Computed values

Within HSE06@PBE, Al2GaAs3 [I-4m2] (+2% biaxial strain in the (110) plane) is found to have a computed bandgap of 1.79 eV.

CdZn5O6 [P3m1] (-1% biaxial strain in the (0001) plane) was studied in PBE+D3, where its computed bandgap equals 0.28 eV.

trigonal InGaAl2Sb4 [No. 156] (-3% biaxial strain in (0001), no Poisson relaxation) was studied in DFT (r2SCAN), where its computed bandgap equals 0.63 eV.

Within DFT (PBEsol), NaLiNb2O6 [R3] is found to have a computed bandgap of 3.21 eV.

Within GLLB-SC, orthorhombic ordered Ge0.125Si0.875 [No. 38] is found to have a computed bandgap of 0.87 eV.

Within PBE0@PBE, trigonal ordered MgS0.5Se0.5 [No. 156] (uniaxial strain ε = -1% along [0001]) is found to have a computed bandgap of 4.58 eV.

Within LDA (VWN), Ni4N [Pm-3m] (+1% biaxial strain in the (110) plane) is found to have a computed bandgap of 0.00 eV.

Within PBE+U, trigonal Cd3ZnSe2Te2 [No. 156] (remark: doubtful: the gap is so narrow that the bands may be crossed or inverted) is found to have a computed bandgap of 0.03 eV.

Within rev-vdW-DF2, orthorhombic GaAlB2Sb4 [No. 25] is found to have a computed bandgap of 0.00 eV.

Within DFT (LDA), Ge9Si [R3m] is found to have a computed bandgap of 0.41 eV.

monoclinic CdZnV2O7 [No. 5] (+1.5% isotropic strain within the (001) plane) was studied in PBE+U, where its computed bandgap equals 2.64 eV.

Within GW (G0W0@PBE), InGa2P2As [P3m1] (at 6 GPa) is found to have a computed bandgap of 1.04 eV.

trigonal WMoSeTe3 [No. 156] (-3% isotropic strain within the (0001) plane) was studied in revPBE, where its computed bandgap equals 0.60 eV.

tetragonal PbTiO3 [P4mm] (+0.5% uniaxial strain along [001]) was studied in DFT (PBEsol), where its computed bandgap equals 1.63 eV.

Within revPBE, tetragonal Hf2ZrTiO8 [No. 121] (+3% biaxial strain in (001), no Poisson relaxation) is found to have a computed bandgap of 3.18 eV.

Within B3LYP, CdSc2S4 [Fd-3m] is found to have a computed bandgap of 2.31 eV. Experimentally, CdSc2S4 (Fd-3m) has a band gap of 2.3 eV (spinel).

orthorhombic ZnSnO2 [No. 25] (pressurized to 4 GPa) was studied in PBE+D3(BJ), where its computed bandgap equals 1.00 eV.

theta-dinickel silicide (pressurized to 5 GPa) was studied in DFT (r2SCAN), where its computed bandgap equals 0.00 eV. Experimentally, Ni2Si (Pnma) at ambient pressure has a band gap of 0 eV (metallic, no gap).

B13C2 [R-3m] (+0.75% biaxial strain in the (10-10) plane) was studied in DFT (r2SCAN), where its computed bandgap equals 0.00 eV.

Within RPBE, monoclinic RuNi3Si4 [No. 6] (+1% isotropic strain within the (001) plane) is found to have a computed bandgap of 0.00 eV.

alpha-elemental iron was studied in PBEsol+SOC, where its computed bandgap equals 0.00 eV. Measurements on it find a band gap of 0 eV (a metal, no gap).

Within PBE0@PBE, rhombohedral ordered In0.5Al0.5N [No. 160] (pressurized to 1.5 GPa) is found to have a computed bandgap of 2.55 eV. Experiment gives In0.5Al0.5N (alloy, wurtzite, P63mc) an optical gap of 2.56 eV (film, sputtered on sapphire, degenerate n-type 10^20-10^21 cm-3, Burstein-Moss shifted).

Sn3GeO8 [P2] was studied in HSE06@PBE, where its computed bandgap equals 3.03 eV.

trigonal HfSSe [No. 156] (uniaxial strain ε = -4.5% along [0001]) was studied in GW (G0W0@PBE), where its computed bandgap equals 1.14 eV.